Computed values

CuGaSiSe4 (space group I-4, tetragonal); HSE06; formation energy: -0.58 eV per atom
TaRhGa (space group Pnma, orthorhombic); r²SCAN; formation energy: -0.41 eV per atom
AuI (space group P42/ncm); r²SCAN+rVV10; formation energy: -0.03 eV per atom; vs experiment: formation enthalpy = 0.84 kJ/mol (298 K)
TbTeBr (space group Pmmn, orthorhombic); r²SCAN; formation energy: -1.89 eV per atom